an isolated pair of neutral La atoms, lowest electronic state found, relative to the separate atoms; scalar-relativistic CCSD(T) (remark: not checked against measurements); potential energy of interaction with the atoms 2.6 Å apart: -2.024 eV
theta-Al₂O₃, hydrogen-magnesium pair (Hᵢ–Mg_Al), ground-state configuration in each charge state; HSE06 (remark: not checked against measurements); V_rel (q = +1, EF = VBM): 8.0 Å³; trace of the relaxation volume tensor for q = +1, EF at the CBM: 15.3 Å³
clean (100) surface of TiN, reaction [C4H9S]* + RuO4 → [C4H9S]ORuO3* at a full inhibitor layer of butanethiol (bound by BuSH → C4H9S* + ½ H2; 5.6 per nm²), at a gas pressure of 10 Pa, in a 1.78 nm² simulation cell; transition-state theory on rev-vdW-DF2//r2SCAN+rVV10 (remark: not checked against measurements; from a constrained structure, not a true saddle; the reference layer relaxed to a lower form; the top may be a constrained point on the way into the layer; with estimated vibrations); Arrhenius activation energy Ea with the adsorbed state as initial state, T = 250 °C: 1.33 eV; log10 k_fwd (k_fwd in s⁻¹, adsorbed reactant) at 250 °C: -0.7; base-10 logarithm of the reactive sticking coefficient, 250 °C: -12.7
wurtzite GaN [P63mc], interstitial H next to interstitial N, charge 0, C1 symmetry, local vibrational mode: the 8th highest of 8, in a phonon gap; r²SCAN (remark: its lab check passed, but had no case like this); change in harmonic wavenumber upon deuteration at the defect's H site: -7.6 cm^-1; ν(H)/ν(D) (harmonic, H → D at the defect): 1.018; Δω_harm (¹⁴N → ¹⁵N at the defect N): -1.7 cm^-1; Δω_harm (¹⁴N → ¹⁵N at an N site 1.02 Å from the defect H): -7.4 cm^-1
am-InGaZnO₄, O atom (bonded to 1 In and 3 Ga; 2.30 Å from the defect) at an O vacancy holding one H (charge -1; as H on metal; the missing O was bonded to 2 Ga and 1 Zn; nearest metals Ga at 1.9 Å, Zn at 2.1 Å, Ga at 2.7 Å, Ga at 3.1 Å and Zn at 3.4 Å); r²SCAN (remark: not checked against measurements; a learned potential made the glass; it may ionize in a larger cell; metals trap two of the electrons, and in HSE06 such forms are almost never as stable as charge +1; without the cell's charged background, about 0.2 eV higher per unit of positive charge; with the core hole its sign may differ); ΔEB(O 1s, initial state) with respect to the pristine-film O average: 0.00 eV; initial-state O 1s core-level binding energy shift relative to the same atom in the defect-free structure: 0.26 eV
OH-terminated α-quartz SiO₂(0001) (9.7 geminal silanols/nm²), etch step (*O)2SiF2 + HF(g) + HF(g) → (*O)SiF3 + *OH + HF(g) (HF breaking the Si-O back bond, with a second HF as the proton's relay), cell area 1.44 nm²; r2SCAN+rVV10 (remark: not checked against measurements; a better way to the gas may need less); E_des of the gaseous product: 0.45 eV
Mo-substituted C54-TiSi₂(111) (Si-terminated, one Si → Mo, site depth 4.4 Å), unit cell with a < b < c; rev-vdW-DF2 (remark: the clean surface is partly reconstructed); perpendicular height of molybdenum measured from the outermost atoms of the clean surface: -4.45 Å; off-site displacement of Mo: 0.26 Å; shortest Mo–Si distance: 2.53 Å; shortest Mo–Ti distance: 2.56 Å; AIM atomic charge q_Mo: -0.19 e; max. host atom displacement: 0.17 Å
clean Cu(111), ordered monolayer of the alkyne C10H18 (R-C≡CH → RCC* + ½ H2, R = octyl), surface density 5.21 molecules per nm², 2 in each cell; r2SCAN+rVV10 on rev-vdW-DF2 geometries (remark: this kind of calculation missed its lab check; such changes were mostly too negative); ΔWF upon coating: -2.04 eV
Zn replacing a host Li atom at the 180° domain wall lying in the (11-20) plane of ferroelectric LiNbO₃ (R3c), on the Y wall with the defect in charge state +1 at (0.25, 0.25, 0.25) of the paraelectric parent's rhombohedral cell, one defect every 82 Å² of wall; HSE06 on r2SCAN+rVV10 geometries (remark: not checked against measurements; uncorrected for its images' field, which can attract the wall); Eb to the domain wall (positive if attractive): 0.009 eV; magnitude of the energy change of the defect from one domain to the other: 0.001 eV
Ge(100) (2×1) reconstructed surface with every dimer atom capped by one H, BCl3 adsorbed, supercell area of 1.28 nm²; optB88-vdW//r2SCAN+rVV10 (remark: not checked against measurements); adsorption energy for molecular (undissociated) adsorption, negative if favourable: -0.39 eV
La,Ge-codoped m-ZrO₂ (P21/c), 12.5% La and 6.25% Ge per cation site, compensating V_O on 3.12% of O sites, relaxed lattice parameters and positions (zero stress), one Zr₂₆La₄Ge₂O₆₂ SQS, no configurational averaging; PBEsol (remark: not checked against measurements); mean optical dielectric constant: 5.16
an O vacancy with added 2 F near the interface of amorphous HfO2 on amorphous In2O3, 2.4 Å into the amorphous In2O3 from interface 1; r²SCAN (remark: one site in one model; a lower structure may be missing; not checked against measurements); binding energy relative to 2 separated F interstitials 5.8 Å deep in amorphous In₂O₃ (positive for binding), with the Fermi level at the a-In₂O₃ VBM: -0.24 eV; binding energy of 2 F atoms relative to separate interstitials 5.8 Å into amorphous In₂O₃ (positive if bound), Fermi level in the middle of the amorphous In₂O₃ band gap: 1.63 eV; dissociation energy into 2 separate interstitial F atoms 5.8 Å into amorphous In₂O₃ (positive if bound), Fermi level at the conduction band minimum of amorphous In₂O₃: 1.63 eV